When cubic ScIrNiIn (F4̄3m, no. 216) is calculated with optPBE-vdW, the lowest optical phonon at the zone centre (negative if imaginary) is 115.2 cm⁻¹.
When tetragonal VRu₂Zn (P4/mmm, no. 123) is calculated with r²SCAN, the lowest optical phonon at the zone centre (negative if imaginary) is 89.40 cm⁻¹.
When monoclinic GaAl₂As₂P (Cm, no. 8) is calculated with PET-OMat-S (machine-learned potential), the lowest optical phonon at the zone centre (negative if imaginary) is 85.18 cm⁻¹, the mean lattice thermal conductivity at 300 K is 29.26 W/(m K) and the mean lattice thermal conductivity at 300 K with a single isotope of each element is 29.67 W/(m K).
When tetragonal CeSnO₄ (P4/mmm, no. 123) (biaxial ε∥ = -4.5%, (001) plane) is calculated with PBEsol, the lowest optical phonon at the zone centre (negative if imaginary) is -309.2 cm⁻¹.